DFT results

Task: estimate the r2SCAN on HSE06 geometries result for Rh on Zn's site in wurtzite ZnO (P63mc) (charge +2, spin 1/2, about Cs symmetry, nucleus: O with 3 Zn at 2.02 to 2.03 Å and 1 Rh at 2.05 Å, 2.05 Å from the atom with the most spin).
Answer: oxygen-17 quadrupole coupling constant (QCC) -4.05 MHz and ∫(ρ↑ − ρ↓) dV over the atom's Voronoi cell 0.004 electrons

Q: What does DD-PBE0 on HSE06 geometries give for Si on Hf's site next to a vacancy of O in HfO2 (Pca21) (charge -3, spin 1/2, on the O site with 3 Hf at a mean 2.10 Å, about C1 symmetry, nucleus: O with 3 Hf at 2.06 to 2.11 Å, 2.93 Å from the atom with the most spin) (remark: the electron may be partly the host's own; the sign means little, as η is near 1)?
A: The oxygen-17 quadrupole coupling constant (QCC) is 1.76 MHz.